* ordered Mg₀.₂Cd₀.₈Se (I-4), (100) facet, film thickness 14.4 Å: GGA-PBEsol E_surf 0.6 J/m²
* SrMg₉Pd₃ (P-1), neutral Pd vacancy (next to 10 Mg), supercell of 26 atoms: GGA-PBEsol mean outward relaxation of the nearest neighbours around the defect 0.059 angstrom, maximum host-atom displacement Δr_max 0.144 angstrom
* BaAg2Sn2 (I4/mmm): PBEsol+D3(BJ) (remark: doubtful: it includes the strain energy of another functional's geometry) enthalpy of formation -0.4 eV/atom
* CdHgZnS₃ (P2₁): LDA mh* (harmonic average over directions) 0.199 m_0
* Ta₂NbW₆Al₃ (Immm): OFR2 (remark: doubtful: it includes the strain energy of another functional's geometry) enthalpy of formation 0.1 eV/atom
* Mg₄Pt₂Ag (R-3m), neutral H interstitial defect, supercell of 28 atoms: r2SCAN+SOC electronic density of states near the Fermi level (within about 0.4 eV) 0.311 states/eV per atom
* La₂Rh₂Zn, (001)-oriented film, thickness: approx. 12 Å, indexing: ordered cell, substitution: Cu for outermost Rh: GGA-PBEsol vacuum work function 3.6 eV
* ScAg₈ (I4/mmm), (110) facet, film thickness 12.2 Å: HSE06 (remark: doubtful: it includes the strain energy of another functional's geometry) E_surf 0.8 J/m²